Compound	Space group	Theory	Remark	Result
BeCd$_{3}$S$_{4}$	I$\bar{4}$2m, #121	r2SCAN	without LO-TO splitting	ω$_{max}$(Γ) 486 cm-1
ScAg$_{2}$Zn	Fm$\bar{3}$m, #225	HSE06	-	D(E) averaged from about 0.2 eV below to about 0.2 eV above E$_{F}$ 0.506 states/eV per atom; avg. Fermi velocity v$_{F}$ 6.405 10⁵ m/s; VRH shear modulus G 23.95 GPa; polycrystalline Young's modulus (Hill) 65.93 GPa; c$_{11}$ 101.3 GPa; c$_{12}$ 82.38 GPa